Computed values

Q: What does LDA give for NbNiAl2 (I-4m2) (+3% biaxial strain in the (001) plane)?
A: The volume is 14.5 Å³/atom.

Q: What does PBE give for AlNbTiC (P-6m2, No. 187)?
A: The density of states within about 0.2 eV of the Fermi level is 0.341 states/eV per atom.

Task: estimate the r2SCAN result for a sheet of SbI3 (+0.8% biaxial strain in its plane).
Answer: lowest optical phonon at the zone centre (negative if imaginary) 22.18 cm⁻¹

Q: What does SevenNet-0 (machine-learned potential) give for PbCd3Te4 (R3m)?
A: The bulk modulus is 32 GPa.